[HSE06 hybrid DFT] wurtzite GaN (P6_3mc), Ca–P complex (Ca_Ga–P_N), charge 0, spin 1/2, about C3v symmetry, nucleus: Ga with 4 N at 1.96 to 1.97 Å, 3.06 Å from the atom with the most spin (remark: the isotropic part lacks core polarization): ⁶⁹Ga principal hyperfine coupling constant (smallest in magnitude) = -10.4 MHz, gallium-69 hyperfine parameter along the principal axis of second-strongest coupling = -11.3 MHz, ⁶⁹Ga A-tensor eigenvalue of largest magnitude = -11.3 MHz
[HSE06 hybrid DFT] zincblende GaAs, Si–H complex (Si_Ga–H_i), charge +1, spin 1/2, about C3v symmetry, nucleus: Ga with 4 As at 2.44 to 2.46 Å, 6.8 Å from the atom with the most spin, mean of 3 alike (remark: this charge is never the stable one; the isotropic part lacks core polarization): ⁶⁹Ga principal hyperfine coupling constant (smallest in magnitude) = 24.7 MHz, gallium-69 hyperfine parameter along the principal axis of second-strongest coupling = 25.3 MHz, ⁶⁹Ga A-tensor eigenvalue of largest magnitude = 30.0 MHz